Computed values

Calculations on pyrite PtN₂ (biaxially strained by -1.5% in the (111) plane) with DFT-LDA (remark: doubtful) yield an electron effective mass of 0.89 electron masses.
With MS1, we obtain for AgHF₂ (space group P6₃/mmc) (biaxially strained by +0.8% in the (0001) plane) an electron effective mass of 0.58 electron masses.
With MS-PBEl, we obtain for C₇H₅AtO₂ (space group P2₁) an electron effective mass of 4.42 electron masses.
Calculations on AuS₂Cl (space group C222₁) with DFT-LDA yield an electron effective mass of 0.31 electron masses.
Calculations on AgC2N3 (space group Pnma) (+2.4% biaxial strain in the (100) plane, other dimensions held) with DFT (PBEsol) (remark: doubtful) yield an electron effective mass of 0.76 electron masses.
With mBJ, we obtain for ScHI₂ (space group R3m) ([11̄00]–[0001] shear strain: +4.5%) (remark: doubtful) an electron effective mass of 1.41 electron masses.
Calculations on Na₆PNbS₈ (space group P4̄m2) with DFT (PBEsol) (remark: doubtful) yield an electron effective mass of 3.31 electron masses.
With r²SCAN+D3(BJ), we obtain for CsMg3CdP3 (space group Pmm2) an electron effective mass of 0.36 electron masses.
Calculations on Sr₄Hf₃O₁₀ (space group I4/mmm) with MGGAC yield an electron effective mass of 0.51 electron masses.
With DFT (PBEsol), we obtain for CdBiAsO₅ (space group P1̄) (biaxially strained by +1.5% in the (001) plane) an electron effective mass of 1.27 electron masses.
Calculations on beta-CuCNS (space group P6₃mc) (ε = -2.4% along [11̄00], all other strain components zero) with GLLB-SC (remark: doubtful) yield an electron effective mass of 0.82 electron masses.
Calculations on MgZnSeTe (space group Cc) with r2SCAN meta-GGA yield an electron effective mass of 0.17 electron masses.
Calculations on Li₃VO₄ (space group P2/c) ([010] axis strained uniaxially by -3%) with DFT-LDA yield an electron effective mass of 3.03 electron masses.
With DFT (PBEsol), we obtain for K₂SnF₆ (space group Fm3̄m) (lattice parameters set to Tl₂SnF₆ values) an electron effective mass of 0.70 electron masses.
Calculations on CaTi₂O₅ (space group P1̄) (lattice parameters set to CaGe₂O₅ values) with r2SCAN meta-GGA yield an electron effective mass of 1.31 electron masses.
With DFT (PBEsol), we obtain for Cu₂GaAlO₄ (space group P3̄m1) (biaxially strained by +0.8% in the (0001) plane) an electron effective mass of 0.54 electron masses.
Calculations on Ba2BiI (space group R-3m) with r2SCAN meta-GGA yield an electron effective mass of 0.40 electron masses.
Calculations on Cu4In4Se7S (space group Imm2) with AK13 yield an electron effective mass of 0.12 electron masses.
With BLYP, we obtain for CaPb₂Te₃ (space group Immm) ([010] axis strained uniaxially by +0.5%) an electron effective mass of 0.17 electron masses.
With r2SCAN meta-GGA, we obtain for Sr₄PbSnS₆ (space group C2/m) (remark: doubtful) an electron effective mass of 0.24 electron masses.
Calculations on In3Ga3AsN5 (space group Pm) with r²SCAN+D3(BJ) yield an electron effective mass of 0.08 electron masses.
Calculations on C₆H₁₆O₁₄ (space group P1̄) with rVV10 yield an electron effective mass of 0.67 electron masses.
With DFT (PBEsol), we obtain for Cs₂MgSnTe₄ (space group I4̄2m) an electron effective mass of 0.41 electron masses.
Calculations on ZnGeO₃ ilmenite with r2SCAN meta-GGA yield an electron effective mass of 0.25 electron masses.
With DFT (PBEsol), we obtain for Pb₃MgS₄ (space group P4/mmm) (biaxially strained by +1% in the (001) plane) (remark: doubtful: the gap is so narrow that the bands may be inverted) an electron effective mass of 0.13 electron masses.
Calculations on NaMnPO5 (space group P-1) (+1.5% shear strain between [001] and [010]) with DFT (PBEsol) (remark: doubtful) yield an electron effective mass of 2.20 electron masses.
With DFT (PBEsol), we obtain for Cu₂SO₃ (space group P2₁/c) (biaxially strained by -0.8% in the (010) plane) an electron effective mass of 1.70 electron masses.
With mBEEF, we obtain for Y4GaInN6 (space group C2/m) an electron effective mass of 0.42 electron masses.
Calculations on CaAgTeI (space group R-3m) with DFT-LDA yield an electron effective mass of 0.26 electron masses.
Calculations on BaZnO₂ (space group P3₁21) (biaxially strained by -0.8% in the (101̄0) plane) with optB88-vdW yield an electron effective mass of 0.37 electron masses.
With DFT-LDA, we obtain for ordered GeSe₀.₅Te₀.₅ (space group Pmn2₁) (+2.4% biaxial strain in (010), no Poisson relaxation) an electron effective mass of 0.25 electron masses.
Calculations on In3GaBN5 (space group R3m) with r2SCAN meta-GGA yield an electron effective mass of 0.08 electron masses.